Calculated properties

We ran r²SCAN on Be-doped ZnO (P63mc, 1.39% of Zn sites substituted, 5.9×10²⁰ cm⁻³) (periodic array of neutral dopants, at the undoped r2SCAN lattice, no spin-orbit coupling) (remark: not checked against measurements) and found that its folding-corrected conduction band slope dE/dk relative to the undoped band's, at the energy one electron per dopant would fill up to is 0.99, its conduction-band unfolding weight at the nominal Fermi energy for one electron per impurity is 99 %, its Be contribution to the conduction band at the energy reached by filling it with one electron per dopant is 0.2 % and its projection of the pristine host conduction band onto the atom the dopant replaces, at the Fermi energy assuming one electron per dopant is 0.6 %.

We ran rev-vdW-DF2 on the band of the Si-N stretch of NH2 bonded to Hf and Si (mixed with the Si-N stretch of NH bonded to Hf and Si; symmetric Si-N stretch of N bonded to Hf and two Si; the higher in wavenumber of 2 such; 2 modes per cell) at the reacting site after the step N-H* + N-HfCl3* → (N)2HfCl2* + HCl (earlier: HfCl4 binds at N-H and loses Cl as HCl) on β-Si3N4(0001) with 6.0 NH2 and 6.0 NH per nm² (1.5 nm² cell) (remark: the product may have lower forms) and found that its avg. bond length (stretching bonds) is 1.763 angstrom.

We ran r²SCAN on Al3Ru2 (space group I4/mmm) (Os2Al3-type structure, in shear on (010) along [100], other stresses relaxed) (remark: past the first instability in r2SCAN) and found that its strain normal to the shear plane at 35% shear strain is 21.6 %.

We ran r²SCAN on the W primary knock-on atom (PKA) in WS2 (tungsten disulphide) (2H polytype, bonded to 6 S, 150-atom cell at 0 K, at r2SCAN+rVV10's lattice, kicked along [-1 0.5 0.5 0.29], 24° from pointing at a bonded neighbour, on a line that passes 1.0 Å from the S atom 2.2 Å ahead, one trajectory after a recoil of 20.6 eV) (remark: not checked against measurements) and found that its excess potential energy ΔE_pot over the pristine lattice at the trajectory's highest-energy snapshot is 17.24 eV.

We ran r2SCAN with a full core hole on an O atom (neighbours Ga at 1.88 Å (which has 5 O), In at 2.03 Å (4 O), In at 2.28 Å (6 O), In at 2.31 Å (6 O); 3.87 Å from the defect) at an O vacancy (charge +2; the missing O was bonded to 2 In and 1 Ga; nearest metals Ga at 2.0 Å, In at 2.0 Å, In at 2.5 Å, In at 3.4 Å and In at 3.4 Å) in amorphous ternary oxide containing indium and gallium in a mole ratio of 2 to 1 (remark: such values missed their lab check; a learned potential made the glass) and found that its O K-edge XAS onset shift vs. the same atom in the defect-free structure is -0.41 eV and its O K-edge XAS centroid shift vs. the same atom in the defect-free structure is -0.13 eV.

When the HF-induced splitting of the Si–N bond in a water-solvated silicon nitride cluster (SiF3-NHSiH3) (4 further explicit waters, etchant at 1 mol/L, an alternative to the lowest path found, associative path) is calculated with DLPNO-CCSD(T)/CBS//B3LYP-D4 plus ωB97M-V/SMD solvation (remark: this method missed its lab check; ωB97M-V's Si-N barriers are far below those from measured etch rates), the free energy of activation ΔG_act (25 °C, max. rise from reactants or any prior minimum) is 47.4 kJ mol⁻¹.

We ran HSE06 on Zn replacing Si near the amorphous SiO2/amorphous InGaZnO4 interface (structural model 2) (1.9 Å into the amorphous SiO2 from interface 2, at a site bonded to 4 O) (remark: one site in one model; a metastable level; includes a wider rearrangement of the stack; involves a charge at which the stack's own anions bond to each other; this method missed its lab check) and found that its (0/-1) charge transition level above the VBM of amorphous InGaZnO4 is 1.93 eV, its E_c − E(0/-1), amorphous InGaZnO4 is 0.69 eV, its (0/-1) charge transition level above the VBM of amorphous SiO2 is 2.76 eV and its E_c − E(0/-1), amorphous SiO2 is 4.71 eV.

When the first transition state in the aqueous cleavage of the Si-H bond of SiH(NH2)2-H (a cluster model of hydrogen-rich nitride or polysilazane) by OH⁻ (3 further explicit waters, etchant at 1 mol/L, associative path; at this point: Si-O forms and H transfer) is calculated with B3LYP-D4/C-PCM, the interatomic distance r(Si-H) for the bond to the departing group is 1.488 angstrom, the imaginary frequency magnitude is 176 cm^-1, the d(Si–O) of the forming bond is 2.255 angstrom and the ∠(incoming group···central atom–leaving group) is 80 °.

We ran r2SCAN ΔSCF on r2SCAN+rVV10 geometries on a C atom (bonded to O and 2 C) of intact adsorbed hexafluoroacetylacetone (enol) on clean GaAs(110) slab (coverage 0.74 per nm²) (remark: not checked against measurements) and found that its initial-state part of the C 1s shift (relative to C bonded to O and 2 C in gaseous Hhfac, 1.23, 1.43 and 1.54 Å from its heavy neighbours) is -1.39 eV.

When Br loss from SiBr3CH3* to give SiBr2CH3* and Br* on the Si-terminated (210) facet of HfSi (axis convention b < c < a) is calculated with r2SCAN+rVV10//rev-vdW-DF2 (remark: the same calculation in rev-vdW-DF2 missed its lab check; the saddle is mainly another motion than the bond's breaking), the E_a from the adsorbed reactant is 0.20 eV and the transition-state energy referenced to the vapor-phase reactant is -0.71 eV.

We ran r2SCAN+rVV10 on rev-vdW-DF2 geometries on an ordered monolayer of the amine C18H39N (R-NH2 → RNH2*, R = octadecyl) on clean Pd(111) (remark: not checked against measurements; r2SCAN+rVV10's magnetism here may be an artefact; a small difference, which magnifies errors) and found that its ΔE per added molecule (3.81 → 4.36 molecules/nm², ΔE < 0 favorable) is -1.6 eV and its ΔE per added molecule (4.36 → 5.09 molecules/nm², ΔE < 0 favorable) is -1.2 eV.

When transition state 1 of the MoO2(OH)-OMoO2OH + HF2⁻ reaction in water (Mo–O scission, cluster model of MoO3) (no further explicit waters, etchant at 1 mol/L, a path on which the metal first binds the new group; at this point: Mo-F forms) is calculated with ωB97M-V/SMD//B3LYP-D4, the Wiberg bond order between the central Mo and the leaving O is 0.76, the charge of the central Mo in Knizia's intrinsic atomic orbital scheme is 1.94 e, the IAO partial charge of the leaving oxygen atom is -0.81 e and the forming-bond Mo–F Wiberg index is 0.06.

When XeF2 adsorbed on GaN(0001), with OH on three in four of the top Ga atoms and H2O on the rest (coverage 0.95 per nm², intact) is calculated with r2SCAN+rVV10 (remark: the slab has an unscreened polarization field; the surface is metastable, as it has a lower form; at best metastable, as a reacted form is lower in r2SCAN+rVV10), the net Bader charge of the adsorbate is -0.02 e and the adsorbate-induced shift of the vacuum level is 0.04 eV.

We ran rev-vdW-DF2 on r2SCAN+rVV10 geometries on the reaction Si-O + H2S → Si-SH + H-O of one molecule with one Si-O bond in borophosphosilicate glass with three B and two P to 14 Si (modelled as Si28B6P4O75) (mean over 3 typical bonds) (remark: barely checked against measurements; the glass is a bond-switching model; probably about 0.2 eV too low, to judge by coupled cluster on molecules) and found that its E_TS (vs. free gas + empty glass) is 2.16 eV and its barrier height from the molecule's lowest-energy configuration adjacent to the bond is 1.86 eV.

When a normal C-C bond near the interface between SiO2 and the polar faces of 4H-SiC (model 4) (1.1 Å into the 4H-SiC from interface 1, the Si face, (0001), of 4H-SiC against SiO2, total charge 0, reaction: C-C + H2O → C-OH + H-C) is calculated with r2SCAN+rVV10 (remark: one path at one site in one model; not checked against measurements), the forward energy barrier is 3.18 eV, the backward barrier is 1.93 eV and the reaction energy is 1.25 eV.

When HCOOH* → COOH* + H* on EtCp-precovered Ru(10-15) (1.8 EtCp/nm²) (1.69 nm² cell) is calculated with rev-vdW-DF2 (remark: this method missed its lab check on clean surfaces' barriers; the saddle is mainly another motion than the bond's breaking), the activation energy of the reverse reaction from the separately adsorbed products is 0.83 eV.

We ran r2SCAN on HSE06 geometries on Ge(Al)-Be(Al) in w-aluminum nitride (charge +1, spin 1/2, about C1 symmetry) and found that its total spin population on the Al atoms is 0.00 electrons, its total spin population on the Be atoms is 0.01 electrons, its total spin population on the Ge atoms is 0.00 electrons and its total spin population on the N atoms is 0.99 electrons.

We ran ωB97M-V/SMD//B3LYP-D4 on H3O⁺-assisted hydrolysis of SiF3–NHBH2 (a cluster mimicking SiBN) at the Si–N bond in water (3 further explicit waters, etchant at 1 mol/L, associative path) (remark: this method missed its lab check; probably too high, as the hydronium must stay beside the bond) and found that its free energy of the pre-reaction complex with respect to the isolated reactants at 25 °C is 36.0 kJ mol⁻¹, its Gibbs energy of activation Δ‡G for TS1 measured from the isolated reactants (formation of the Si-O bond, 25 °C) is 53.9 kJ mol⁻¹, its ΔG of the first intermediate (adduct) vs. separated reactants at 25 °C is 52.3 kJ mol⁻¹, its Gibbs free energy change ΔG on going from the separated reactants to the second TS (Si–O bond formation) at 25 °C is 88.4 kJ mol⁻¹, its ΔG of the second intermediate vs. separated reactants (adduct, 25 °C) is 72.0 kJ mol⁻¹ and its TS3 free energy referenced to the free reactants (H transfer, 25 °C) is 78.0 kJ mol⁻¹.

We ran LAK on r2SCAN geometries on an O atom (bonded to 2 In and 2 Zn at 2.03 to 2.22 Å) in amorphous In-Ga-Zn oxide (In:Ga:Zn = 2:1:2) (defect-free, quenched sample 5) (remark: such values missed their lab check; a learned potential made the glass; the sign means little, as η is near 1) and found that its NQCC C_Q for ¹⁷O is 2.38 MHz.

When gaseous GaCpMe2⁻ (doublet, anion of: (cyclopentadienyl)dimethylgallium) is calculated with ωB97X-D3(BJ), the minimum Hirshfeld spin population of an individual coordinated methyl group is 0.09 and the maximum Hirshfeld α − β electron population of any one Me ligand is 0.10.

We ran rev-vdW-DF2 on an ordered monolayer of the phosphonic acid C12H24F3O3P (R-PO(OH)2 → RPO3H* + ½ H2, R = 12,12,12-trifluorododecyl) on bare Au(111) (3.92 molecules per nm², 2 per cell) (remark: this kind of calculation missed its lab check; such tilts were far too large; without the herringbone reconstruction) and found that its mean polar angle of the tail axes w.r.t. the surface normal is 44 °.

We ran RPBE on rescaled r2SCAN geometries on a single S atom inserted into amorphous Ta36Si14N50 (mean over cells, without zero-point energy) (remark: not checked against measurements; a most stable site has a host atom moved to another place, and a lower one may have been missed; a cell of the glass isn't fully settled; a learned potential made the glass) and found that its ΔE_sol per atom from triplet S2(g) at the lowest-energy site is -1.32 eV.

When an O atom (bonded to 1 In and 3 Zn; 3.68 Å from the defect) at an O vacancy with one H 2.1 Å away (charge -1; as H on metal; the missing O was bonded to 2 Ga and 1 Zn; the metals nearest to the vacant site are Ga at 1.4 Å, Ga at 1.4 Å, Zn at 2.1 Å, In at 3.1 Å and Zn at 3.1 Å) in a-InGaZnO (In:Ga:Zn = 1:1:2) is calculated with LAK on r2SCAN geometries (remark: such values missed their lab check; a learned potential made the glass; metals trap two of the electrons, and in HSE06 such forms are almost never as stable as charge +1), the NQCC C_Q for ¹⁷O is -3.01 MHz.

We ran r2SCAN+rVV10 on a RuAl(110)/FE-Hf0.5Zr0.5O2(001) (Pca2_1)/RuAl(110) junction at zero bias (short circuit) (8 cation planes thick, ordered alloy, CsCl-type RuAl strained to fit the film, abrupt single-domain model, polarization counted from cubic fluorite, with 1/2 O removed for each outermost cation at its top interface, polarized toward the top interface, at the interface that the polarization points toward) (remark: not checked against measurements; the film reconstructed here) and found that its areal number density of film Zr to electrode Ru contacts is 8.8 per nm², its minimum d(Zr–Ru) across the interface (film Zr, electrode Ru) is 2.56 angstrom, its mean contact distance d(Zr_film–Ru_electrode) is 3.02 angstrom, its areal number density of film Hf to electrode Ru contacts is 7.6 per nm², its minimum d(Hf–Ru) across the interface (film Hf, electrode Ru) is 2.72 angstrom and its mean contact distance d(Hf_film–Ru_electrode) is 2.99 angstrom.

We ran transition-state theory on HSE06-D3(BJ)//r2SCAN+rVV10 with a ωB97M-V cluster correction on the reaction Si-H* + VO(OiPr)3 → Si-VO(OiPr)2* + iPrOH (ligand exchange on a hydrogen-ended surface) on Si(100)-(2×1), with one H on each dimer atom (1.18 nm² cell) (remark: not checked against measurements; crowded by its periodic images) and found that its log10 of the rate constant in s⁻¹ from the adsorbed state at 100 °C is -9.9, its log10 of the rate constant in s⁻¹ from the adsorbed state at 200 °C is -5.1, its log10 of the rate constant in s⁻¹ from the adsorbed state at 300 °C is -2.0 and its log10 of the rate constant in s⁻¹ from the adsorbed state at 400 °C is 0.2.

When the gas-phase abstraction MoH2Cp2 + F → MoHCp2 + HF is calculated with ωB97X-D3(BJ), the reacting Mo-H bond length in reactant 1 is 1.67 angstrom, the Mo–H Mayer bond order in the first reactant (reacting bond) is 0.84 and the Hirshfeld charge of Mo in the first reactant is 0.35 e.

We ran LDA on PBEsol geometries on a-Co65W35 (melt-quenched, begun with parallel moments) (remark: not fully relaxed; a learned potential made the glass) and found that its average absolute atomic magnetic moment is 0.08 Bohr magnetons and its largest per-atom magnetic moment in magnitude is 1.15 Bohr magnetons.

We ran PBEsol on HSE06 geometries on Sc(Si)-Be(Si) in 4H-silicon carbide (space group P6_3mc) (4H polytype, charge -2, spin 1/2, on the hexagonal site of Si and the quasi-cubic site of Si, about Cs symmetry, nucleus: Be with 4 C at 1.87 to 1.92 Å, part of the defect, 1.88 Å from the atom with the most spin) and found that its isotropic part of the beryllium-9 hyperfine coupling tensor is 2.10 MHz, its dipolar hyperfine coupling constant T of ⁹Be (A∥ = a_iso + 2T) is -0.61 MHz, its C_Q(⁹Be) is 0.27 MHz and its spin density integrated over the atom's Voronoi cell is 0.014 electrons.

When an O atom (bonded to 1 H at 0.97 Å and 2 Hf at 2.09 to 2.22 Å; bonded to the added H; 6.0 Å into the amorphous HfO2 from the interface) at an O vacancy with added 2 H (charge +4; 5.3 Å into the amorphous HfO2 from the interface) in a stack of a-HfO2/a-InGaZnO4 stack is calculated with r2SCAN ΔSCF on HSE06 geometries (remark: atoms' shifts narrowly missed their lab check; one small model of the interface; includes a wider rearrangement of the stack; the passivant doesn't stay bonded at the defect), the O 1s BE shift (reference: mean peak position inside the amorphous HfO2, defect absent) is 2.22 eV.

We ran HISS on a near-interface Si dangling bond with one Ge and two Si back-bonds at SiO2-covered Si0.5Ge0.5(001) strained to Si (0.8 Å into the Si0.5Ge0.5 from interface 2, total charge +1, reaction: Si-H + H in a bond of the channel → bare Si + H2) (remark: one path at one site in one model; the H2 is bound to the site; the reactants have a lower arrangement; the same calculation in HSE06 missed its lab check) and found that its energy of the initial configuration referenced to the lone neutral dangling bond, a free H2 molecule and a hole at the Si0.5Ge0.5 VBM is -0.10 eV.

When gaseous PhNMe2 (name: N,N-dimethylaniline) is calculated with binary-encounter-Bethe (BEB) theory on G0W0 levels//ωB97X-D3(BJ) (remark: not checked against measurements), the total electron-impact ionization cross section at 50 eV is 21.8 Å², the total electron-impact ionization cross section at 70 eV is 22.9 Å², the total electron-impact ionization cross section at 100 eV is 22.2 Å², the total electron-impact ionization cross section at 200 eV is 17.4 Å², the total electron-impact ionization cross section at 500 eV is 10.2 Å² and the total electron-impact ionization cross section at 1000 eV is 6.14 Å².

When one H2O molecule in a-GeSe2 (at one cell's bottleneck, centred 2.47 Å from the nearest atom of the undisturbed glass, closest contact H to Se 2.38 Å) is calculated with transition-state theory on r2SCAN+rVV10 (remark: not checked against measurements; a learned potential made the glass; bonds of the glass change; a lower path may be missing; the top is approximate, as no saddle converged; uncertain by an order of magnitude or more; a real film may be far more permeable), the log10 permeability coefficient (mol m⁻¹ s⁻¹ Pa⁻¹) for that cell at 200 °C, dilute gas is -16.4 and the log10 permeability coefficient (mol m⁻¹ s⁻¹ Pa⁻¹) for that cell at 400 °C, dilute gas is -15.8.